DFT results

LiTlO2 in R-3m | r2SCAN | atomic volume 12 A^3/atom
olivine Mn2GeS4 | HSE06 | theoretical smallest direct gap 2.15 eV
PtTe2Br6 in P-1 | HSE06 | theoretical band gap Eg 2.1 eV
FeNbCl6 in P1 | HSE06 | HSE06 band gap 1.71 eV
V3CAs in Pnma | r2SCAN | max. atomic moment 1.00 μ_B | saturation magnetisation μ_0M_s 0.00 T | absolute spin polarisation at the Fermi level 0.0 % | E(lowest non-FM order) − E(FM) -9 meV per magnetic atom
Ba2NiSnO6 in Fm-3m | PBE+U | max. atomic moment 1.54 μ_B | saturation magnetisation μ_0M_s 0.00 T | absolute spin polarisation at the Fermi level 99 % | E(lowest non-FM order) − E(FM) 142 meV per magnetic atom
Zr6Co22Al in Fm-3m | r2SCAN | max. atomic moment 1.93 μ_B | saturation magnetisation μ_0M_s 0.92 T | absolute spin polarisation at the Fermi level 39 % | E(lowest non-FM order) − E(FM) 119 meV per magnetic atom
Cr2NbVO8 in Imm2 | r2SCAN+U | max. atomic moment 2.37 μ_B | saturation magnetisation μ_0M_s 0.56 T | E(lowest non-FM order) − E(FM) 2 meV per magnetic atom